According to PBEsol, the band of the scissor of BH2 bonded to two Ge (one mode per cell) at the reacting site after the step BH3(g) → BH2* + H* (at the two atoms of one dimer (bare Ge and bare Ge)) on clean Si(001)-(2×1) surface (2.4 nm² cell) (remark: not checked against measurements; the product may have lower forms; rough, from few k-points) has an infrared intensity per cell, sum of the two in-plane polarizations of 52 km/mol. According to r2SCAN+rVV10, the band of the antisymmetric N-C stretch of CH3 bonded to N (mixed with the rock of CH3 bonded to N; skeletal bend at Si bonded to C, two N and O; the lower in wavenumber of 2 such; one mode per cell) at the reacting site after the step O-H* + SiMe2(NMe2)2 → O-SiMe(NMe2)2* + CH4 on α-cristobalite SiO2(101) with 4.9 single silanols per nm² (1.6 nm² cell) (remark: not checked against measurements; the product may have lower forms) has an infrared band strength per cell for out-of-plane polarisation of 4.7 km/mol.